bare Ta(110), surface Ta atom (bonded to 10 Ta, and to N of the adsorbate; 0.2 Å above the adsorbate-free surface's top heavy atom; one of 2 alike) beside intact adsorbed HfCp(NMe2)3, coverage 0.81 per nm²
functional: RPBE ΔSCF on r2SCAN+rVV10 geometries
remark: its lab check passed, but had no case like this; partly dissociated, with a bond stretched by over 18%
Ta 4f7/2 binding energy (referenced to the Fermi level, calibrated to one measured line): 21.96 eV
binding energy offset of the tantalum 4f7/2 photoemission peak from the substrate's own peak: 0.40 eV